Task: estimate the DFT-HSE06 result for a substitutional Cd impurity at the Al site (site 2 of 7) in Al4Mo (P1) (1/24 substitution).
Answer: density of electronic states g(E) within roughly 0.4 eV on either side of the Fermi level 0.292 states/eV per atom

Task: estimate the DFT-r2SCAN result for a neutral missing Nb atom (next to 12 Co and 4 Nb) in Co8Nb3Ta (P3m1) (cell size N_atoms = 36).
Answer: density of electronic states g(E) within roughly 0.4 eV on either side of the Fermi level 1.121 states/eV per atom, DOS spin polarization near E_F -20.08 %, total spin magnetic moment of the cell 42.01 μ_B and largest atomic spin magnetic moment 1.794 μ_B

Q: What does DFT-HSE06 give for a substitutional Zn impurity at the Ga site in Ga3Sc10As3 (P-62m) (1/6 substitution)?
A: The density of electronic states g(E) within roughly 0.4 eV on either side of the Fermi level is 0.479 states/eV per atom.

Q: What does DFT-HSE06 give for a substitutional Ge impurity at the C site (site 2 of 2) in Al3Ti2Hf4C3 (C2/c) (1/6 substitution)?
A: The density of electronic states g(E) within roughly 0.4 eV on either side of the Fermi level is 0.313 states/eV per atom.

Task: estimate the vdW-DF3-opt2 result for Al2Cu2PtIrTi2 (P-4m2).
Answer: density of electronic states g(E) within roughly 0.4 eV on either side of the Fermi level 0.539 states/eV per atom

Q: What does DFT-HSE06 give for Rh2CoFeAs4 (Cc)?
A: The density of electronic states g(E) within roughly 0.4 eV on either side of the Fermi level is 0.267 states/eV per atom.

Q: What does DFT-HSE06 give for a neutral Sn antisite on the Sb site (site 2 of 2) in SnSc8Sb5 (I-4) (cell size N_atoms = 28)?
A: The density of electronic states g(E) within roughly 0.4 eV on either side of the Fermi level is 0.806 states/eV per atom.

Task: estimate the DFT-HSE06 result for a substitutional Mn impurity at the Fe site in NiFeSr2O6 (Fm-3m) (1/4 substitution).
Answer: density of electronic states g(E) within roughly 0.4 eV on either side of the Fermi level 0.187 states/eV per atom and largest atomic spin magnetic moment 3.320 μ_B

Q: What does DFT-HSE06 give for a neutral Ga vacancy (site 2 of 3) in ZnGa8Al2 (P4/mmm) (33-atom cell)?
A: The density of electronic states g(E) within roughly 0.4 eV on either side of the Fermi level is 0.341 states/eV per atom.

Task: estimate the r2SCAN+SOC result for PtCa3Sr (Pm-3m).
Answer: density of electronic states g(E) within roughly 0.4 eV on either side of the Fermi level 0.670 states/eV per atom

Q: What does v2-sregTM give for neutral interstitial Se in Ti4C2AsSe (P-6m2) (cell size N_atoms = 32)?
A: The density of electronic states g(E) within roughly 0.4 eV on either side of the Fermi level is 0.384 states/eV per atom.

Q: What does DFT-PBEsol give for GaNi2Sc3 (P4/mmm)?
A: The density of electronic states g(E) within roughly 0.4 eV on either side of the Fermi level is 0.670 states/eV per atom.

Task: estimate the MS0 result for Hf5GaSb3 (P63/mcm).
Answer: density of electronic states g(E) within roughly 0.4 eV on either side of the Fermi level 0.402 states/eV per atom

Q: What does SOGGA give for a substitutional S impurity at the C site (site 2 of 3) in Zr8C5N3 (R-3m) (1/10 substitution)?
A: The density of electronic states g(E) within roughly 0.4 eV on either side of the Fermi level is 0.269 states/eV per atom.

Q: What does HSE03+SOC give for a neutral Al vacancy (9-fold site) in Ta5Al3 (Fmmm) (32-atom cell)?
A: The density of electronic states g(E) within roughly 0.4 eV on either side of the Fermi level is 0.455 states/eV per atom.

Q: What does DFT-PBEsol give for a neutral missing O atom in In2Ba6O (P21/c) (cell size N_atoms = 36)?
A: The density of electronic states g(E) within roughly 0.4 eV on either side of the Fermi level is 0.955 states/eV per atom.

Q: What does DFT-r2SCAN give for a substitutional Ag impurity at the Pt site (site 4 of 4) in Pt9Mn2Hf (P4/mmm) (doped with 5.56% silver)?
A: The density of electronic states g(E) within roughly 0.4 eV on either side of the Fermi level is 0.599 states/eV per atom, the DOS spin polarization near E_F is 19.10 %, the total spin magnetic moment of the cell is 18.56 μ_B and the largest atomic spin magnetic moment is 4.207 μ_B.

Task: estimate the r2SCAN+D3(BJ)-ATM result for Zn2Pd8Se (P4/mmm).
Answer: density of electronic states g(E) within roughly 0.4 eV on either side of the Fermi level 0.622 states/eV per atom

Task: estimate the DFT-PBEsol result for Ru2Ti5Hf3 (P1).
Answer: density of electronic states g(E) within roughly 0.4 eV on either side of the Fermi level 1.136 states/eV per atom and energy of mixing ΔE_mix (reference states: Ti4Ru and Hf4Ru, both in space group I4/m) 29.28 meV atom⁻¹

Q: What does DFT-HSE06 give for a neutral missing Co atom in Co2MnScC (P2/m) (cell size N_atoms = 30)?
A: The density of electronic states g(E) within roughly 0.4 eV on either side of the Fermi level is 0.212 states/eV per atom, the DOS spin polarization near E_F is 42.54 %, the total spin magnetic moment of the cell is 33.17 μ_B and the largest atomic spin magnetic moment is 3.170 μ_B.

Q: What does HISS give for a neutral Rh-on-W antisite (site 1 of 2) in WIrRh2 (Amm2) (32-atom cell)?
A: The density of electronic states g(E) within roughly 0.4 eV on either side of the Fermi level is 0.529 states/eV per atom.

Q: What does DFT-HSE06 give for a substitutional Au impurity at the Ni site in Cu2Ni3Ca (P6/mmm) (1/18 substitution)?
A: The density of electronic states g(E) within roughly 0.4 eV on either side of the Fermi level is 0.408 states/eV per atom.

Q: What does HSE06+D3(BJ) give for a substitutional I impurity at the Se site in Sb3Se2 (R-3m) (1/14 substitution)?
A: The density of electronic states g(E) within roughly 0.4 eV on either side of the Fermi level is 0.376 states/eV per atom.

Task: estimate the HSE03 result for SnPdSc (P-62c) (remark: doubtful).
Answer: density of electronic states g(E) within roughly 0.4 eV on either side of the Fermi level 0.353 states/eV per atom